Computed values

tetragonal ZrInSn2 (P4/mmm)
functional: r²SCAN
Zr 4d orbital occupancy per atom: 3.2
EF-referenced center of mass of the occupied Zr 4d partial DOS: -1.70 eV
In 5s orbital occupancy per atom: 1.3
EF-referenced center of mass of the occupied In 5s partial DOS: -4.97 eV
In 5p orbital occupancy per atom: 1.8
EF-referenced center of mass of the occupied In 5p partial DOS: -4.14 eV

monoclinic VWAs4 (Cm)
functional: r²SCAN
V 3d orbital occupancy per atom: 4.0
EF-referenced center of mass of the occupied V 3d partial DOS: -2.18 eV
W 5d orbital occupancy per atom: 5.1
EF-referenced center of mass of the occupied W 5d partial DOS: -3.41 eV
As 4s orbital occupancy per atom: 1.6
EF-referenced center of mass of the occupied As 4s partial DOS: -11.65 eV

orthorhombic CuGaF5 (Immm)
functional: r2SCAN+U
Cu 3d orbital occupancy per atom: 9.1
VBM-referenced center of mass of the occupied Cu 3d partial DOS: -2.49 eV
Ga 4s orbital occupancy per atom: 0.4
VBM-referenced center of mass of the occupied Ga 4s partial DOS: -6.29 eV
Ga 4p orbital occupancy per atom: 0.5
VBM-referenced center of mass of the occupied Ga 4p partial DOS: -3.88 eV

tetragonal TiV2Fe3 (P4/mmm)
functional: r²SCAN
Ti 3d orbital occupancy per atom: 2.9
EF-referenced center of mass of the occupied Ti 3d partial DOS: -2.10 eV
V 3d orbital occupancy per atom: 3.9
EF-referenced center of mass of the occupied V 3d partial DOS: -2.41 eV
Fe 3d orbital occupancy per atom: 6.8
EF-referenced center of mass of the occupied Fe 3d partial DOS: -2.78 eV